Computed values

- slab model of the orthorhombic Pca21 HfO2 (111) surface (free-standing, 5 cation layers), polar axis c, with 3 H2O taken up on each face per 45 Å² cell: PBEsol on r²SCAN+rVV10 geometries (remark: not checked against measurements; sensitive to the arrangement of H) difference in vacuum energy level, positively poled face minus negatively poled face -1.92 eV
- Al2O3 (amorphous, 7.2 surface F per nm²), Si atom (bonded to 4 F, and to O of the surface) of intact adsorbed SiF4, coverage 0.90 per nm²: PBEsol ΔSCF on r²SCAN+rVV10 geometries (remark: its lab check passed, but had no case like this; one small patch, and a learned potential made the glass; the surface is metastable, as it has a lower form; at best metastable, as a reacted form is lower; a bond of the surface opens) EB(Si 2p3/2) (adsorbate-free surface E_vac = 0, calibrated to one experimental line) 110.75 eV
- amorphous SiO2 surface with 4.1 OH nm⁻², etch step (*O)2SiF2 + HCl(g) → (*O)SiClF2 + *OH (HCl breaking the Si-O back bond), at a site where one Si atom starts bonded to F at 1.58, F at 1.58, O at 1.59, O at 1.61 Å, 1.45 nm² cell: r²SCAN+rVV10 (remark: one patch of a glass that a learned potential made; one site of one small amorphous model; the reference surface relaxed to a lower form; the surface is metastable, as it has a lower form) r(Si-Cl) at the TS, bond formed 2.57 Å, r(O-H) at the TS, bond formed 1.05 Å, r(Cl-H) at the TS, bond broken 1.78 Å, r(Si-O) at the TS, bond broken 1.74 Å, lower bound on the imaginary frequency of the first-order saddle point 183 1/cm
- low-density non-crystalline InGaZnO4 (mass density 5.53 g/cm³), O atom (bonded to 1 Ga and 2 Zn; 2.62 Å from the defect) at interstitial H (charge -1; as H on metal; nearest metals Zn at 1.7 Å, Zn at 1.9 Å, Zn at 2.1 Å, Ga at 2.7 Å and Zn at 2.7 Å): HSE06 on r²SCAN geometries (remark: such values missed their lab check; a learned potential made the glass; usually not the lowest form at this charge) ¹⁷O quadrupole coupling constant (C_Q) 5.25 MHz
- gas-phase dissociative electron attachment e⁻ + WOCl4(PMe3) → WOCl3(PMe3) + Cl⁻: ωB97M-V//ωB97X-D3(BJ) (remark: not checked against measurements) thermodynamic threshold energy at 0 K -1.53 eV
- α-AlF3(01-12) with a single AlF3 ad-unit, ligand transfer F* + BBr3 → Br* + BFBr2, which hands Br to the added Al atom (originally bonded to 5 F), 1.92 nm² cell: ωB97M-V//r²SCAN+rVV10 (remark: r2SCAN+rVV10 missed its lab check on barriers; the barrier may be largely the molecule's release from another site) barrier height measured from the adsorbed state 0.82 eV, transition-state energy vs. reactants at infinite separation 0.09 eV, reverse barrier from the adsorbed products 1.20 eV, effective barrier including desorption, defined as the largest rise from any state to a later state 0.82 eV
- gaseous pyrrolidine: ωB97M-V//ωB97X-D3(BJ) IE_v 8.93 eV, adiabatic ionization energy 7.86 eV
- C at the coincidence interface of Mo(110) with Ti-terminated TiN(111), most stable site, one solute atom per 0.98 nm², matched at 14:13 surface cells, rotated by 0.8°, TiN strained by 0.2% and -2.7%: r2SCAN meta-GGA (remark: an idealized interface, with no sites tried inside the TiN) shortest C-Mo distance from the solute 2.03 Å, shortest C-Ti distance from the solute 2.05 Å, Bader charge of the C solute -1.80 e, C solute Voronoi volume 9.2 Å³
- zinc-blende GaAs (F-43m), vacancy of As, net spin 0 μB at charge +1 and 1 μB at charge 0: DD-r²SCAN (remark: one charge is never the lowest (negative U); such barriers missed their lab check, and real ones can be far lower) electron capture barrier Eb (classical, CCD, initial charge state q = +1) 0.00 eV, ΔEb for e⁻ capture (Marcus), initial charge state +1 0.00 eV, classical hole-capture energy barrier from the crossing of the configuration-coordinate curves, initial charge 0 0.54 eV, non-radiative hole-capture barrier by Marcus theory, starting from charge state 0 0.11 eV
- pristine Ru(0001), reaction HfCp(NMe2)3 → Hf(C5H5)(NMe2)2* + NMe2* (HfCp(NMe2)3 = (cyclopentadienyl)tris(dimethylamido)hafnium) at a full inhibitor layer of C6H6 (bound by C6H6 → C6H6*; 2.5 per nm²), 1.57 nm² cell: r²SCAN+rVV10 (remark: not checked against measurements; includes a rearrangement of the surface; the inhibitors move aside, over an unknown barrier) ETS − E(separated reactants) 1.91 eV, barrier height measured from the adsorbed state 2.74 eV, transition-state energy difference between the inhibited and uninhibited surfaces (inhibited − uninhibited, each at its best site) 4.40 eV
- gaseous SiH(OEt)3, name: triethoxysilane: r²SCAN-D4//ωB97X-D3(BJ) (remark: not checked against measurements) IE_v 9.34 eV, adiabatic ionization energy 9.03 eV
- parallel bilayer of PtS2 on H-MoTe2 with its upper layer shifted 7/12 of the cell's long diagonal from AbA AbC stacking, sites lettered from the bottom, anions in capitals, strained to a common lattice, AbA BcA is at 1/3: r²SCAN+rVV10 (remark: not checked against measurements) total energy minus that of the AbA BcA-stacked structure 25.85 meV per unit cell, vertical distance between the nearest atomic planes of adjacent layers 3.332 Å, ΔV (top vacuum − bottom vacuum) -214.7 mV